Calculated properties

Compound	Symmetry	observed	Method	Remark	Result
α-lithium ferrite	-	saturation magnetisation = 0.39 T (saturation)	r²SCAN+U	-	maximum magnetic moment on an individual atom 3.92 μB; saturation magnetic polarisation Js 0.40 T; min(E_non-FM) − EFM -265 meV per magnetic atom
Ta2VO6	I41/amd	-	HSE06 hybrid DFT	the magnetic order is undecided	maximum magnetic moment on an individual atom 2.03 μB; saturation magnetic polarisation Js 0.29 T; min(E_non-FM) − EFM 1 meV per magnetic atom
triclinic Ni₇Ga₂O₁₀	#2	-	HSE06 hybrid DFT	-	maximum magnetic moment on an individual atom 1.69 μB; saturation magnetic polarisation Js 0.13 T; min(E_non-FM) − EFM -68 meV per magnetic atom
ScZr4Co2Ni3Sn5	C2	-	r2SCAN meta-GGA	-	maximum magnetic moment on an individual atom 1.45 μB; saturation magnetic polarisation Js 0.00 T; spin polarization ratio at the Fermi energy (absolute value) 0.00 %; min(E_non-FM) − EFM -8 meV per magnetic atom